PbSi$_4$C$_5$ in I$\bar{4}$m2, no. 119 | PBEsol | Voigt–Reuss–Hill shear modulus 141.3 GPa | modulus of elasticity (Hill average) 340.6 GPa | C$_{11}$ 426.5 GPa | C$_{12}$ 32.53 GPa | C$_{13}$ 124.6 GPa
Pd$_3$Fe in Pm$\bar{3}$m, no. 221, at the lattice parameters of Ni$_3$Fe | SevenNet-0 (machine-learned potential) | Voigt–Reuss–Hill shear modulus 148.1 GPa | modulus of elasticity (Hill average) 370.1 GPa | C$_{11}$ 399.4 GPa | C$_{12}$ 169.3 GPa | C$_{44}$ 175.4 GPa | Voigt-Reuss-Hill Poisson ratio ν$_{VRH}$ 0.249
CsCl-type SiCo in Pm-3m | PBEsol (remark: doubtful: the cell is unstable against strain in DFT) | Voigt–Reuss–Hill shear modulus 38.98 GPa | modulus of elasticity (Hill average) 110.7 GPa | C$_{11}$ 244.8 GPa | C$_{12}$ 223.9 GPa | C$_{44}$ 86.07 GPa | Voigt-Reuss-Hill Poisson ratio ν$_{VRH}$ 0.420
Sb$_2$Ti$_2$O$_7$ in Fd$\bar{3}$m, no. 227 | SevenNet-0 (machine-learned potential) | Voigt–Reuss–Hill shear modulus 64.81 GPa | modulus of elasticity (Hill average) 172.2 GPa | C$_{11}$ 271.0 GPa | C$_{12}$ 115.0 GPa | C$_{44}$ 57.24 GPa | Voigt-Reuss-Hill Poisson ratio ν$_{VRH}$ 0.328
AlScO$_3$ in P3m1, no. 156 | PBEsol | Voigt–Reuss–Hill shear modulus 52.83 GPa | modulus of elasticity (Hill average) 134.2 GPa | C$_{11}$ 330.9 GPa | C$_{12}$ 121.5 GPa | C$_{13}$ 46.46 GPa; vs experiment: AlScO3 (perovskite, Pnma): shear modulus = 140 GPa (isotropic aggregate)
CaZnO$_2$ in P$\bar{6}$m2, no. 187 | MACE-MPA-0 (machine-learned potential) | Voigt–Reuss–Hill shear modulus 34.12 GPa | modulus of elasticity (Hill average) 91.87 GPa | C$_{11}$ 136.4 GPa | C$_{12}$ 103.2 GPa | C$_{13}$ 62.46 GPa | C$_{33}$ 168.4 GPa
LuBiAl$_2$O$_6$ in Fm$\bar{3}$m, no. 225 | MACE-MPA-0 (machine-learned potential) | Voigt–Reuss–Hill shear modulus 122.5 GPa | modulus of elasticity (Hill average) 304.9 GPa | C$_{11}$ 332.6 GPa | C$_{12}$ 131.8 GPa | C$_{44}$ 140.0 GPa
HfZr$_3$Ti$_2$N$_6$ in Cm, no. 8 | PET-OMat-S (machine-learned potential) | Voigt–Reuss–Hill shear modulus 134.8 GPa | modulus of elasticity (Hill average) 340.5 GPa